## In$_4$AlP$_3$Sb$_2$ [I-4m2]
AM05 results
volume: 28.4 Å³ per atom

## NbMo$_2$Pt$_2$Ge$_6$ [Cm]
r²SCAN results
volume: 15.9 Å³ per atom